First-principles data

Within r2SCAN, Mg14ZnIn (space group P4/mmm) is found to have an electron phonon coupling lambda of 0.33, a three lowest branches share of lambda of 19 %, a superconducting temperature of 0.00 K, a superconducting temperature anisotropic of 0.00 K, a Sommerfeld coefficient with phonon enhancement of 19 mJ/(K² mol of formula units) and a states of both spins at Fermi level of 0.39 per eV per atom.